First-principles data

With r2SCAN+D4, we obtain for Ag5 Br6 Li1 (P3m1) a magnetic moment of 0.00 μB/atom.